DFT results

Calculations on As on N's site next to Zn on Ga's site in wurtzite GaN [P63mc] (charge 0, spin 1/2, about Cs symmetry) with DFT-HSE06 yield a N↑ − N↓ summed over all As atoms of 0.47 electrons, a N↑ − N↓ summed over all Ga atoms of 0.05 electrons, a N↑ − N↓ summed over all N atoms of 0.38 electrons and a N↑ − N↓ summed over all Zn atoms of 0.10 electrons.